{"compound": "hexagonal Br6 Pb1 Th1", "space_group": "P-6", "method": "HSE06", "computed band-gap energy [eV]": 3.89}
{"compound": "orthorhombic Mo2 Nb2 O11", "space_group": "Imm2", "method": "r2SCAN+rVV10", "computed band-gap energy [eV]": 2.16}
{"compound": "tetragonal Bi1 I1 Mg2", "space_group": "I-42d", "method": "r²SCAN", "computed band-gap energy [eV]": 1.42}
{"compound": "hexagonal Al2 Ba4 Hf2 O11", "space_group": "P63/mmc", "method": "r²SCAN", "computed band-gap energy [eV]": 2.21}
{"compound": "rhombohedral Ag3 Bi5 I12", "space_group": "R3", "method": "HSE06", "computed band-gap energy [eV]": 2.13}
{"compound": "tetragonal Be1 Li4 O4 Zn1", "space_group": "I-42m", "method": "DD-r2SCANH with spin-orbit coupling", "computed band-gap energy [eV]": 7.66}
{"compound": "Al4CON2", "space_group": "Pm", "method": "HSE06", "computed band-gap energy [eV]": 2.52}
{"compound": "ScO(OH)", "space_group": "Cmc21", "method": "DD-r2SCANH", "computed band-gap energy [eV]": 7.79}
{"compound": "triclinic Hg4 O28 S5 Se3", "space_group": "P1", "method": "HSE06+D3", "computed band-gap energy [eV]": 3.95}
{"compound": "orthorhombic Ba1 Gd2 Ni1 O5", "space_group": "Immm", "method": "r2SCAN+U", "computed band-gap energy [eV]": 2.64}
{"compound": "orthorhombic B2 Ni1 W2", "space_group": "Immm", "method": "r²SCAN", "computed band-gap energy [eV]": 0.00}
{"compound": "SrZnF4", "space_group": "I41/a", "method": "DD-r2SCANH with spin-orbit coupling", "computed band-gap energy [eV]": 11.13}
{"compound": "monoclinic Al3 B2 Li1 O8", "space_group": "P21/m", "method": "r²SCAN", "computed band-gap energy [eV]": 7.22}
{"compound": "orthorhombic Ge1 N1 O1 Rb1", "space_group": "Pca21", "system": "non-spin-polarized", "method": "HSE06+D3", "computed band-gap energy [eV]": 4.56}
{"compound": "monoclinic Br6 Cl1 Zr2", "space_group": "C2/m", "method": "HSE06", "computed band-gap energy [eV]": 1.20}
{"compound": "trigonal B3 K2 N3 O1", "space_group": "P321", "method": "r2SCAN+rVV10", "computed band-gap energy [eV]": 1.23}